First-principles data

orthorhombic AgCdAlTeSe2 (C222_1, no. 20) / r2SCAN / elastic shear modulus: 16 GPa / tensile modulus: 45 GPa
orthorhombic AgHg2GaTe4 (Pmn2_1, no. 31) / r²SCAN+rVV10 / largest principal value of the r2SCAN BTE lattice thermal conductivity tensor at 300 K: 0.51 W/m-K
Cu2In3Al (P-4m2) / r²SCAN, from the Fermi surface / average plasma frequency: 7.87 eV
scheelite-type YAsO4 / r2SCAN / κ_L along a at 300 K (BTE, r2SCAN): 13.05 W/m-K / κ_lat,b (300 K, BTE, r2SCAN): 13.05 W/m-K / c-axis κ_lat at 300 K from first-principles Boltzmann transport (r²SCAN): 8.86 W/m-K / κ-weighted median phonon MFP (r2SCAN, BTE, 300 K): 29.4 nm / r2SCAN-BTE orientationally averaged lattice thermal conductivity at 300 K in the isotopically pure limit: 11.66 W/m-K / fractional four-phonon contribution to the inverse lifetime of heat-carrying phonons at 300 K from Boltzmann transport theory at the r2SCAN level: 2.6 %
melilite-type K2CoV2O7 / r²SCAN+U / atomic volume: 16.6 Å³ per atom
orthorhombic Co5B16 (Pmma, no. 51) / Meep, on r²SCAN / extinction ratio of the wire-grid polariser at a wavelength of 365 nm: 25.1 dB / TM transmittance of the wire-grid polarizer at 365 nm: 66 %
monoclinic Cu2CdP8 (P2_1/c, no. 14), temperature: 300, bands: hse06, carriers: holes, doping: 19 / perturbation theory (r²SCAN) / electronic dielectric constant supplied to AMSET: 13.1
trigonal CoRu3B6 (P3m1, no. 156), spin-orbit: if heavy / isotropic Eliashberg theory in r²SCAN / isotropic Eliashberg T_c (r2SCAN, SOC-corrected where applicable): 0.0 K
stannite Cu2CdSiTe4, temperature: 300, bands: hse06, carriers: holes, doping: 19 / AMSET without the carriers' screening of phonons (r²SCAN's bands fitted to HSE06's, with spin-orbit coupling) / AMSET thermopower at 300 K for 10¹⁹ cm⁻³ hole doping: 262 μV/K / peak thermoelectric power factor (PF) for holes calculated with AMSET at 300 K: 14.3 μW/(cm K²) / doping-optimised p-type AMSET power factor along the most favourable axis at 300 K: 14.8 μW/(cm K²) / thermoelectric power factor (PF) anisotropy ratio, best/worst axis, with hole doping optimized for the best axis (AMSET, T = 300 K): 1.1 / maximum p-type thermoelectric figure of merit at 300 K (assumed κ_L): 0.34
tetragonal RbBa2HfO4F (I4/mcm, no. 140) / r2SCAN (remark: without LO-TO splitting) / highest-frequency Γ mode without LO–TO splitting: 733 cm-1
trigonal Ba2CaMg2PbSb3 (P-3m1, no. 164) / r2SCAN / ρ_calc: 4.89 g/cm³ / energy above the convex hull of competing phases: 40 meV atom⁻¹ / E_coh: 3.21 eV/atom
trigonal Pd2HfS6 (P-3m1, no. 164), start: r²SCAN, carriers: electrons / G0W0@r²SCAN / smallest principal electron effective mass (G₀W₀): 0.45 m_e / G0W0 electron effective mass along the heaviest direction: 4.63 m_e / assured electron DOS mass m_de from one-shot GW: 2.44 m_e / n-type Fermi surface complexity factor N_v*K* from G0W0: 10.0 / assured N_v*K* for electrons from one-shot GW: 8